First-principles data

1. Cd2STe (Pmn21), at 2 GPa: DFT (PBEsol) lowest Γ-point phonon frequency excluding acoustic modes (imaginary reported as negative) 26.70 cm^-1
2. Zn₂ScGe (#123): DFT (LDA) density of states N(E) averaged over approximately EF ± 0.2 eV 0.269 states/eV per atom, mean Fermi speed 8.541 10⁵ m/s